Calculated properties

optB88-vdW gives neutral H<sub>i</sub> in cubic Mg<sub>4</sub>SrBa (F-43m, cubic) (24-atom simulation cell) an electronic density of states near the Fermi level (within about 0.4 eV) of 0.771 states/eV per atom.

HSE06 predicts that N substituting for O (site 3 of 3) in Ag9Ge2O8I (C2/m) (1 in 16) has an electronic density of states near the Fermi level (within about 0.4 eV) of 0.117 states/eV per atom.

r2SCAN predicts that Sr<sub>Ca</sub> in monoclinic RhLa<sub>2</sub>CaBa (P2/m, monoclinic) (1 out of 6) has an electronic density of states near the Fermi level (within about 0.4 eV) of 0.974 states/eV per atom.

r2SCAN predicts that neutral Nb<sub>Au</sub> in tetragonal AuNb<sub>2</sub>Ta<sub>3</sub> (P4/mmm, tetragonal) (24-atom simulation cell) has an electronic density of states near the Fermi level (within about 0.4 eV) of 0.881 states/eV per atom.

r2SCAN+SOC gives monoclinic Pt<sub>4</sub>Zr<sub>3</sub>Si<sub>4</sub> (C2/m, monoclinic) an electronic density of states near the Fermi level (within about 0.4 eV) of 0.307 states/eV per atom.

r2SCAN predicts that neutral Va<sub>Si</sub> (site 1 of 2) in orthorhombic Ni<sub>3</sub>RuSi<sub>8</sub> (Fmmm, orthorhombic) (24-atom simulation cell) has an electronic density of states near the Fermi level (within about 0.4 eV) of 0.284 states/eV per atom.

SCAN gives Ta<sub>Hf</sub> in cubic Laves phase Fe<sub>2</sub>Hf (25% Ta doping) an electronic density of states near the Fermi level (within about 0.4 eV) of 0.594 states/eV per atom, a spin polarization near E<sub>F</sub> of -15.24 %, a total magnetic moment per cell of 14.37 μ_B and a largest atomic spin magnetic moment of 2.205 μ_B.

rSCAN gives cubic W (Pm-3n, cubic) an electronic density of states near the Fermi level (within about 0.4 eV) of 0.389 states/eV per atom.